Simulation summary

With PBEsol, we obtain for the 8-formula-unit BaTiO₃ perovskite supercell with 6 La substituted for Ba and 6 Al for Ti (one quasi-random cell, stress-free, space group Ama2, pseudocubic axes a ≤ b ≤ c) (remark: the same calculation in r2SCAN+rVV10 missed its lab check) an a-axis soft-mode frequency of 159 cm-1, a soft-mode frequency (E ∥ b) of 165 cm-1, a polar soft-mode frequency ω_SM along c of 165 cm-1, a Δε_soft/ε_ion along a of 0.48, a fraction of the b-axis ionic permittivity due to the soft mode of 0.24 and a relative weight of the soft mode in the phonon part of the permittivity (E ∥ c) of 0.24. Calculations on perovskite SrHfO₃:Bi,Na (1 Bi_Sr + 1 Na_Sr per 8 f.u.) (lowest-energy configuration found, zero stress, space group P1, pseudocubic axes with a ≤ b ≤ c) with r²SCAN+rVV10 (remark: this method missed its lab check; functionals give different space groups; the cell is polar, so this may be a frozen ferroelectric's response; its force constants are noisier than usual) yield an a-axis soft-mode frequency of 62 cm-1, a soft-mode frequency (E ∥ b) of 37 cm-1, a polar soft-mode frequency ω_SM along c of 37 cm-1, a Δε_soft/ε_ion along a of 0.10, a fraction of the b-axis ionic permittivity due to the soft mode of 0.41 and a relative weight of the soft mode in the phonon part of the permittivity (E ∥ c) of 0.12. With r²SCAN+rVV10, we obtain for Sr-doped rock-salt CaO (4 Sr replacing Ca in 16 formula units) (one quasi-random cell, stress-free, space group Fmm2, pseudocubic axes a ≤ b ≤ c) (remark: this method missed its lab check) an a-axis soft-mode frequency of 227 cm-1, a soft-mode frequency (E ∥ b) of 227 cm-1, a polar soft-mode frequency ω_SM along c of 229 cm-1, a Δε_soft/ε_ion along a of 0.22, a fraction of the b-axis ionic permittivity due to the soft mode of 0.22 and a relative weight of the soft mode in the phonon part of the permittivity (E ∥ c) of 0.57. Calculations on perovskite CaTiO3 with 2 Nd for Ca and 1 Ca vacancy in 8 formula units (lowest arrangement found, stress-free, space group Pmm2, pseudocubic axes a ≤ b ≤ c) with r²SCAN+rVV10 (remark: this method missed its lab check; the perovskite cell's tilts and polarity may come from its cation order; the cell is polar, so this may be a frozen ferroelectric's response) yield an a-axis soft-mode frequency of 54 cm-1, a soft-mode frequency (E ∥ b) of 117 cm-1, a polar soft-mode frequency ω_SM along c of 86 cm-1, a Δε_soft/ε_ion along a of 0.59, a fraction of the b-axis ionic permittivity due to the soft mode of 0.30 and a relative weight of the soft mode in the phonon part of the permittivity (E ∥ c) of 0.42. With r²SCAN+rVV10, we obtain for perovskite (CaTiO₃)_8 containing 1 substitutional Ce at Ti positions (relaxed to zero stress, space group P1, pseudocubic lattice a ≤ b ≤ c) (remark: this method missed its lab check; the cell is polar, so this may be a frozen ferroelectric's response) an a-axis soft-mode frequency of 111 cm-1, a soft-mode frequency (E ∥ b) of 111 cm-1, a polar soft-mode frequency ω_SM along c of 119 cm-1, a Δε_soft/ε_ion along a of 0.18, a fraction of the b-axis ionic permittivity due to the soft mode of 0.20 and a relative weight of the soft mode in the phonon part of the permittivity (E ∥ c) of 0.12. With PBEsol, we obtain for rock-salt MgO with 1 Ti for Mg and 2 Li for Mg in 16 formula units (lowest arrangement found, stress-free, space group I4/mmm, pseudocubic axes a ≤ b ≤ c) (remark: the same calculation in r2SCAN+rVV10 missed its lab check) an a-axis soft-mode frequency of 249 cm-1, a soft-mode frequency (E ∥ b) of 261 cm-1, a polar soft-mode frequency ω_SM along c of 261 cm-1, a Δε_soft/ε_ion along a of 0.15, a fraction of the b-axis ionic permittivity due to the soft mode of 0.18 and a relative weight of the soft mode in the phonon part of the permittivity (E ∥ c) of 0.18. Calculations on BaTiO₃ (perovskite) (commensurate (001) film on LaNiO₃, space group P4mm, indexed on the pseudocubic cell with a ≤ b) with LDA (remark: the same calculation in r2SCAN+rVV10 missed its lab check; the cell is polar, so this may be a frozen ferroelectric's response; r2SCAN+rVV10 missed a lab check of how strain shifts anatase's soft mode) yield an a-axis soft-mode frequency of 186 cm-1, a soft-mode frequency (E ∥ b) of 186 cm-1, a polar soft-mode frequency ω_SM along c of 170 cm-1, a Δε_soft/ε_ion along a of 0.10, a fraction of the b-axis ionic permittivity due to the soft mode of 0.10 and a relative weight of the soft mode in the phonon part of the permittivity (E ∥ c) of 0.61. Calculations on rutile TiO2 with 1 In for Ti and 1 Cl for O in 16 formula units (lowest arrangement found, stress-free, space group Cm, the ideal rutile cell's axes a ≤ b) with r²SCAN+rVV10 (remark: this method missed its lab check; the rutile cell can't hold a distortion that may lower it; the cell is polar, so this may be a frozen ferroelectric's response; undoped rutile TiO2 comes out much too soft) yield an a-axis soft-mode frequency of 101 cm-1, a soft-mode frequency (E ∥ b) of 101 cm-1, a polar soft-mode frequency ω_SM along c of 47 cm-1, a Δε_soft/ε_ion along a of 0.15, a fraction of the b-axis ionic permittivity due to the soft mode of 0.19 and a relative weight of the soft mode in the phonon part of the permittivity (E ∥ c) of 0.57. With r²SCAN+rVV10, we obtain for perovskite BaZrO3 with 1 Ca for Zr and 1 O vacancy in 8 formula units (lowest arrangement found, stress-free, space group Pm, pseudocubic axes a ≤ b ≤ c) (remark: this method missed its lab check; the cell is polar, so this may be a frozen ferroelectric's response) an a-axis soft-mode frequency of 103 cm-1, a soft-mode frequency (E ∥ b) of 127 cm-1, a polar soft-mode frequency ω_SM along c of 132 cm-1, a Δε_soft/ε_ion along a of 0.18, a fraction of the b-axis ionic permittivity due to the soft mode of 0.14 and a relative weight of the soft mode in the phonon part of the permittivity (E ∥ c) of 0.20. With r²SCAN+rVV10, we obtain for C-substituted rutile TiO₂ (1 C_Ti per 16-f.u. cell) (stress-free, space group Cm, the ideal rutile cell's axes a ≤ b) (remark: this method missed its lab check; the cell is polar, so this may be a frozen ferroelectric's response; undoped rutile TiO2 comes out much too soft) an a-axis soft-mode frequency of 74 cm-1, a soft-mode frequency (E ∥ b) of 81 cm-1, a polar soft-mode frequency ω_SM along c of 66 cm-1, a Δε_soft/ε_ion along a of 0.55, a fraction of the b-axis ionic permittivity due to the soft mode of 0.35 and a relative weight of the soft mode in the phonon part of the permittivity (E ∥ c) of 0.53. With r²SCAN+rVV10, we obtain for perovskite SrZrO₃ with 1 Bi and 1 K for Sr per 8 formula units (lowest-energy configuration found, zero stress, space group P1, pseudocubic axes with a ≤ b ≤ c) (remark: this method missed its lab check; functionals give different space groups; the cell is polar, so this may be a frozen ferroelectric's response) an a-axis soft-mode frequency of 213 cm-1, a soft-mode frequency (E ∥ b) of 61 cm-1, a polar soft-mode frequency ω_SM along c of 53 cm-1, a Δε_soft/ε_ion along a of 0.15, a fraction of the b-axis ionic permittivity due to the soft mode of 0.14 and a relative weight of the soft mode in the phonon part of the permittivity (E ∥ c) of 0.15. With r²SCAN+rVV10, we obtain for perovskite KNbO3 ((110) film at +2% biaxial strain, space group Cm, pseudocubic axes a ≤ b) (remark: this method missed its lab check; functionals give different space groups; the cell is polar, so this may be a frozen ferroelectric's response; one mode may be slightly unstable; r2SCAN+rVV10 missed a lab check of how strain shifts anatase's soft mode) an a-axis soft-mode frequency of 225 cm-1, a soft-mode frequency (E ∥ b) of 225 cm-1, a polar soft-mode frequency ω_SM along c of 232 cm-1, a Δε_soft/ε_ion along a of 0.45, a fraction of the b-axis ionic permittivity due to the soft mode of 0.45 and a relative weight of the soft mode in the phonon part of the permittivity (E ∥ c) of 0.16. Calculations on rocksalt MgO with 1 substitutional Ge_Mg and 1 V_Mg per 16 f.u. (most stable configuration found, fully relaxed, I4/mmm symmetry, pseudocubic a ≤ b ≤ c) with PBEsol (remark: the same calculation in r2SCAN+rVV10 missed its lab check) yield an a-axis soft-mode frequency of 228 cm-1, a soft-mode frequency (E ∥ b) of 228 cm-1, a polar soft-mode frequency ω_SM along c of 342 cm-1, a Δε_soft/ε_ion along a of 0.11, a fraction of the b-axis ionic permittivity due to the soft mode of 0.11 and a relative weight of the soft mode in the phonon part of the permittivity (E ∥ c) of 0.11.